Within DD-PBE0 on HSE06 geometries, a potassium atom occupying a zinc lattice site in wurtzite ZnO (charge 0, spin 1/2, about Cs symmetry, nucleus: K with 5 O at 2.39 to 3.16 Å, part of the defect, 2.39 Å from the atom with the most spin) is found to have a quadrupole coupling constant C_Q of ³⁹K of 4.47 MHz and a site spin magnetisation (Voronoi-cell integration) of 0.023 electrons.